Formula  Space group  System  Method  Remark  Result
monoclinic ZrO2  P2_1/c, No. 14  Mo substituting for Zr (Mo_{Zr}), charge +1, spin 1/2, about C1 symmetry, nucleus: Zr with 7 O at 2.03 to 2.28 Å, 3.32 Å from the atom with the most spin  HSE06 hybrid DFT  not checked against measurements  quadrupole interaction constant eQV_zz/h for zirconium-91 -25.5 MHz; EFG asymmetry (V_xx − V_yy)/V_zz 0.39
bixbyite In2O3  -  N substituting for O complexed with an In monovacancy (N_{O}–V_{In}), charge +2, C1 symmetry, further mode above the host's phonon bands: the 4th highest of 4 calculated, largest on an O with 4 In as neighbours  r2SCAN meta-GGA  the defect has a further local mode, which wasn't calculated  harmonic wavenumber ν̃ 643 cm^-1
additional O atom in a-ZrB2  -  mean over cells, no tunneling  r2SCAN + harmonic transition-state theory  not checked against measurements; a most stable site has a host atom moved to another place, and a lower one may have been missed; mostly host atoms move at a saddle, so the prefactor is poor; a cell of the glass isn't fully settled; the settled glass's own saddles weren't calculated, which makes the barrier unsure; for H in metallic glasses such barriers are mostly above the measured ones; a learned potential made the glass; may be off by several orders of magnitude  log₁₀ D (D in m²/s) at 25 °C -55.6; log₁₀ D (D in m²/s) at 100 °C -45.7; log₁₀ D (D in m²/s) at 400 °C -28.4
amorphous Ta2O5 surface with OH at an areal density of 4.7 nm⁻²  -  N atom (in C8H19N2Ta; bonded to 2 C and Ta) of the adsorbed product of the step O-H* + O-Ta(NtBu)(NEt2)2* → (O)2Ta(NtBu)(NEt2)* + HNEt2 (earlier: Ta(NtBu)(NEt2)3 binds at O-H and loses NEt2 as HNEt2), coverage 0.79 per nm²  r2SCAN on r2SCAN+rVV10 geometries  one small patch, and a learned potential made the glass; the surface is metastable, as it has a lower form; the product may have lower forms  net Bader charge of the nitrogen atom in the ground state -1.25 e; final-state partial charge on N from Bader analysis, including the charge of the core hole -1.17 e; screening electrons gained by the adsorbate with the core hole (Bader count, which overstates charge transfer) 0.21
reaction of Ti(C6H6)2 vapor with 18 equiv of H2 gas yielding solid titanium and 12 equiv of CH4 gas  -  -  CCSD(T) with measured sublimation enthalpies  -  ΔH_rxn(298 K) -11.01 eV
Si(100)-(2×1), with one H on each dimer atom  -  reaction Si-H* + TaCl5 → Si-Cl* + TaHCl4 (ligand's swap with surface hydrogen), 1.18 nm² cell  HSE06-D3(BJ)//r2SCAN+rVV10  not checked against measurements  ΔE‡ relative to the adsorbed reactants 1.03 eV; E_TS relative to the separated reactants 0.04 eV; activation barrier for the reverse reaction, starting from the adsorbed products 0.41 eV; overall ΔE‡ including the desorption step (greatest rise from any state to any that follows it) 1.23 eV
Pt(CH3)2(CO)2 + CH3CH2OH → Pt(CH3CH2O)(CH3)(CO)2 + CH4 (gas-phase protonolysis)  -  -  ωB97M-V//ωB97X-D3(BJ)  this method missed its lab check on transition metals' reaction enthalpies  ΔH_rxn at 298 K -12.8 kJ/mol; molar Gibbs energy change on reaction at 100 °C and a pressure of 1 bar 3.8 kJ/mol; molar Gibbs energy change on reaction at 200 °C and a pressure of 1 bar 8.6 kJ/mol; molar Gibbs energy change on reaction at 300 °C and a pressure of 1 bar 13.4 kJ/mol; molar Gibbs energy change on reaction at 400 °C and a pressure of 1 bar 18.4 kJ/mol
wurtzite AlN  -  Zn substituting for Al complexed with Zn substituting for Al (Zn_{Al}–Zn_{Al}), in its lowest form at each charge  r2SCAN meta-GGA  not checked against measurements  Ω_rel at q = 0 6.4 Å3; strain derivative of the formation energy in charge state 0 under tensile biaxial strain in the (001) plane -151 meV/%; rate of change of the formation energy with uniaxial-stress tensile strain along [100], q = 0, lowest value over orientations -90 meV/%; maximum ∂E_form/∂ε over orientations, uniaxial tension along [100] with lateral relaxation, charge state 0 -36 meV/%
gaseous CoF(OH)  -  name: fluoro(hydroxo)cobalt  G0W0@ωB97X-D3(BJ)//ωB97X-D3(BJ)  not checked against measurements  IE of occupied level 19, numbered from the top with degenerate levels merged 35.1 eV
β-ZrF4(100) plus one ZrF4 formula unit  -  ligand transfer F* + Zn(C2H5)2 → C2H5* + ZnF(C2H5), which hands C2H5 to the added Zr atom (originally bonded to 6 F), 1.54 nm² cell  HSE06-D3(BJ)//r2SCAN+rVV10  not checked against measurements  pre-reaction adsorption energy, negative for a bound state -0.79 eV; energy of the adsorbed products relative to the separated reactants, before desorption -0.67 eV; overall reaction energy for the lowest-energy surface structure found, separated reactants to separated products 0.73 eV
heavily iodine-doped In2O3 (Ia-3) with 4.17% oxygen-site substitution (1.9×10²¹ cm⁻³)  -  periodic array of neutral dopants, at the undoped r2SCAN lattice, no spin-orbit coupling  LAK on r2SCAN geometries  not checked against measurements  doping-induced valence band edge shift (aligned at the host cores) -0.089 eV; retained spectral weight at the valence band maximum (VBM) 83 %; I character at the top of the valence band 1.9 %; shift of the conduction band minimum on doping, referenced to the host atomic cores 0.074 eV; CBM spectral weight 90 %; I character at the bottom of the conduction band 2.6 %
gas-phase ion-pair formation e⁻ + W(NtBu)(NMe2) → W(NtBu)⁻ + NMe2⁺ (rearranged) + e⁻  -  -  ωB97M-V//ωB97X-D3(BJ)  not checked against measurements; a ground state's spin is unsure  thermochemical onset at 0 K 8.52 eV
monoclinic HfO2  -  Al substituting for Hf complexed with Cu in an interstitial position (Al_{Hf}–Cu_{i}), charge +1, spin 1/2, about C1 symmetry, nucleus: Cu with 5 O at 1.90 to 2.30 Å, 1 Al at 2.49 Å and 1 Hf at 2.69 Å, part of the defect and with the most spin  r2SCAN on HSE06 geometries  -  N↑ − N↓ in the atom's Voronoi cell 0.594 electrons
cubic GaAs  -  As-on-Ga antisite defect complexed with Zn substituting for Ga (As_{Ga}–Zn_{Ga}), in its lowest form at each charge  HSE06 hybrid DFT  -  change in defect formation energy at -1.5% volumetric strain under hydrostatic deformation, charge state 0 43 meV; change in defect formation energy at +1.5% volumetric strain under hydrostatic deformation, charge state 0 -43 meV; ΔE_f at -2% biaxial strain in the (001) plane, lowest-energy defect orientation, q = 0 50 meV; ΔE_f at +2% biaxial strain in the (001) plane, lowest-energy defect orientation, q = 0 -79 meV; formation energy at -1% strain under [110] uniaxial stress relative to the unstrained crystal, charge state 0, energetically most favourable orientation 4 meV; formation energy at +1% strain under [110] uniaxial stress relative to the unstrained crystal, charge state 0, energetically most favourable orientation -29 meV
amorphous Ga-Zn-O with Ga:Zn = 1:1  -  Zn atom (neighbours O at 1.98, 1.98, 2.00, 2.15 and 2.25 Å; nearest metal Zn at 2.77 Å), defect-free, quenched sample 4  r2SCAN ΔSCF  not checked against measurements; a learned potential made the glass  Zn 2p chemical shift in binding energy, referenced to the average of all Zn sites in the defect-free film -0.23 eV
zinc blende Zn0.67Mg0.33O with Al on 12.5% of the cation sites and compensating vacancies on 6.25% of the cation sites  -  stress-free, one quasi-random Zn23Mg16Al6O48 cell  r2SCAN+rVV10  not checked against measurements  E − E_wz 47.1 meV per formula unit